Calculations on lanthanum- and gadolinium-doped Pca2_1 ZrO<sub>2</sub> with the two dopants on 6.25% and 6.25% of the cation sites respectively and 3.12% of the O sites vacant for charge compensation (at zero stress, single quasirandom Zr<sub>28</sub>La<sub>2</sub>Gd<sub>2</sub>O<sub>62</sub> supercell without domain walls, tensor axes: 1 long axis, 3 along P (P = 0 in fluorite)) with HSE06 (remark: not checked against measurements; the polar phase is strongly distorted) yield an elastic constant C11 of 311 GPa, an elastic constant C22 of 379 GPa, an elastic constant C33 of 377 GPa, an elastic constant C23 of 132 GPa, an elastic constant C13 of 98 GPa and an elastic constant C12 of 129 GPa. With HSE06, we obtain for Ca-Hf co-doped wurtzite AlN with 4.17% Ca and 4.17% Hf on the cation sites (cell and ions relaxed to zero stress, one Al<sub>44</sub>Ca<sub>2</sub>Hf<sub>2</sub>N<sub>48</sub> SQS cell, single ferroelectric domain) (remark: not checked against measurements) an elastic constant C11 of 366 GPa, an elastic constant C12 of 141 GPa, an elastic constant C13 of 117 GPa, an elastic constant C33 of 324 GPa and an elastic constant C44 of 112 GPa. Calculations on w-AlN:Y with Y at 8.33% of cation sites, filling adjacent (0001) cation layers successively (Al<sub>44</sub>Y<sub>4</sub>N<sub>48</sub> supercell, zero stress, monodomain) with LDA (remark: not checked against measurements) yield an elastic constant C11 of 348 GPa, an elastic constant C12 of 137 GPa, an elastic constant C13 of 120 GPa, an elastic constant C33 of 320 GPa and an elastic constant C44 of 93 GPa. Calculations on wurtzite-type ZnO (biaxially strained (+2%) (0001) film, monodomain state) with PBEsol (remark: not checked against measurements) yield an elastic constant C11 of 197 GPa, an elastic constant C12 of 113 GPa, an elastic constant C13 of 101 GPa, an elastic constant C33 of 179 GPa and an elastic constant C44 of 40 GPa.